r2SCAN run on α-Al2O3 in R-3c, interstitial C, charge +2, atom: Al with 5 O at 1.84 to 2.04 Å and 1 C at 1.98 Å, 2.0 Å from the defect (remark: metastable, as the same atoms form a lower defect) finished: QTAIM atomic charge of Al in the ground state = 2.49 e, change in Al Bader charge relative to the perfect crystal = -0.02 e